Calculated properties

GaPdCr4S8 (space group F-43m) | r2SCAN | average DOS within approximately ±0.4 eV of the Fermi level: 0.372 states/eV per atom | DOS spin polarization near E_F: 57.25 % | largest on-site spin moment: 2.856 μ_B
CaLaSe2 (space group R-3m) | PBEsol | lowest Γ-point phonon frequency excluding acoustic modes (imaginary reported as negative): 130.7 1/cm | ab-plane electron-phonon resistivity at 300 K: 29.88 μΩ cm | ρ_ph(300 K) along c: 35.08 μΩ cm | total EPC strength λ: 0.340 | average distance an electron travels between collisions at 300 K: 6.480 nm